DFT results

TiYAl2O6 in R32 was studied in SevenNet-l3i5 (machine-learned potential), where its E_f equals -3.0 eV per atom.

Bi2 Ca1 Pd4 Zr1 in R-3m was studied in GGA-PBE (remark: doubtful: it includes the strain energy of another functional's geometry), where its E_f equals -0.6 eV per atom.

Within PBE+U, Eu1 Ga3 Ni2 in Cmcm is found to have an E_f of -0.5 eV per atom.

Al1 B1 P2 in P-6m2 was studied in MACE-MPA-0 (machine-learned potential) (remark: doubtful: it includes the strain energy of another functional's geometry), where its E_f equals 0.0 eV per atom.

MgAuGa in I-4m2 was studied in GGA-PBEsol, where its E_f equals -0.1 eV per atom.

Within r²SCAN, gallium phosphide in Pa-3 (remark: doubtful: it includes the strain energy of another functional's geometry) is found to have an E_f of -0.3 eV per atom. In experiments on GaP (cubic, F-43m), the formation enthalpy is -102.5 kJ/mol (298 K).

ordered Ta0.5Nb0.5P in Cm was studied in GGA-PBEsol, where its E_f equals -1.1 eV per atom.

Cl2 In2 P2 Zn1 in R3m was studied in DFT-LDA, where its E_f equals -0.4 eV per atom.